Computed values

Mo8WTa2(001) surface [C2/m], 13.6 Å thick film by HSE06 → density of states within about 0.2 eV of the Fermi level 0.593 states/eV per atom
Zn3SeTe2(010) surface [Cc], 12.6 Å thick film by r2SCAN+D4 → surface energy 0.5 J/m2